The Te_Si-Vac_Si complex in Si-I (net magnetization 2 μB (q = 0), 1 μB (q = -1)) was studied in HSE06 (remark: the spin is unsure; from an extrapolated curve; such barriers missed their lab check, and real ones can be far lower), where its classical capture barrier from the configuration-coordinate curves (electron capture at charge 0) equals 0.00 eV and its classical capture barrier from the configuration-coordinate curves (hole capture at charge -1) equals 1.12 eV.
Within DD-r2SCAN, a vacancy of Zn in InGaZnO4 [P2/m] (with its cations ordered, net spin 1 μB at charge -1 and 0 μB at charge -2) (remark: one charge is never the lowest (negative U); the carrier changes its orbital on the way; such barriers missed their lab check, and real ones can be far lower) is found to have a classical capture barrier from the configuration-coordinate curves (electron capture at charge -1) of 0.22 eV, a Marcus capture barrier (electron capture at charge -1) of 0.30 eV and a Marcus capture barrier (hole capture at charge -2) of 0.09 eV.
Within HISS, S_N in β-Si3N4 (N sublattice position coordinated by 3 Si atoms, mean separation 1.73 Å, total spin magnetization 0 μB (charge state +1), 1 μB (charge state 0)) (remark: one charge is never the lowest (negative U); one vibration describes it poorly; from an extrapolated curve; such barriers missed their lab check, and real ones can be far lower) is found to have a classical capture barrier from the configuration-coordinate curves (electron capture at charge +1) of 0.02 eV, a Marcus capture barrier (electron capture at charge +1) of 0.04 eV and a Marcus capture barrier (hole capture at charge 0) of 0.53 eV.
N_O in beta-Ga2O3 (3-fold Ga-coordinated O site, mean distance 1.87 Å, total magnetic moment 1 μB for q = 0 and 0 μB for q = -1, metastable configuration for q = -1) was studied in HISS (remark: the host also self-traps holes; such barriers missed their lab check, and real ones can be far lower), where its classical capture barrier from the configuration-coordinate curves (hole capture at charge -1) equals 1.54 eV and its Marcus capture barrier (hole capture at charge -1) equals 1.33 eV.